First-principles data

## Hg4Ra4As (space group P-3m1)
r²SCAN+D4 results
formation energy: -0.6 eV per atom

## In2Ge2O7 (space group Fd-3m)
HSE06 results
computed least direct gap: 3.12 eV
experiment: In2Ge2O7 (C2/m): band gap 4.43 eV

## GaCsGe4Se10 (space group I-4)
DD-RSH-CAM with spin-orbit coupling results
computed band gap: 3.9 eV

## Ga4IrRu4Fe14Te4 (space group P4/mmm)
r2SCAN results
largest atomic moment: 3.00 μB
magnetisation: 1.19 T
size of the spin polarisation at Fermi level: 36 %
lead of parallel spins over the best other order: 21 meV per magnetic atom

## Cr2VBO6 (space group Pna21)
r2SCAN results
computed band gap: 1.0 eV

## La13Cs11N2Se18S5 (space group Pm)
r2SCAN results
volume: 34 Å³ per atom

## Ni2LiO4 (space group Fd-3m), (100) surface plane
r2SCAN results
remark: perhaps lowered by a distortion
surface energy: 0.9 J/m²

## ThLa22BaOTe47 (space group P1)
r2SCAN results
formation energy: -1.6 eV per atom

## RuZr3Ba24O31S (space group P4mm)
r2SCAN results
mean linear thermal expansion at 300 K in the full quasi-harmonic approximation by r2SCAN: 13.0 10⁻⁶/K
share of the positive part of the expansion at 300 K that modes with a negative Grüneisen parameter cancel, by r2SCAN: 1 %

## double perovskite IrMgLa2O6
PBEsol+U results
static dielectric constant: 22

## cubic Laves phase Mo2Hf
r2SCAN results
magnetic moment: 0.0 μB per atom

## Al2IrLi (space group Fm-3m), (111) surface plane, sites: 2
the study of adsorption in the RPA (on RPBE's orbitals and r²SCAN+rVV10's structures) results
adsorption energy of CO in the RPA: -0.85 eV

## marcasite FeS2 (space group Pnnm)
r2SCAN results
formation energy: -0.5 eV per atom
experiment: formation enthalpy -169.4 kJ/mol, or -0.5852 eV/atom (marcasite, 298 K)

## HgP2 (space group P63/mmc)
HSE06 results
computed band gap: 0.4 eV

## Li2PbTeO6 (space group Pnn2)
r²SCAN+rVV10 results
magnetic moment: 0.0 μB per atom

## K2HgSe2 (space group C2/m)
r²SCAN+rVV10 results
density: 4.27 g/cm³
energy above competing phases: 19 meV/atom
cohesive energy: 2.58 eV/atom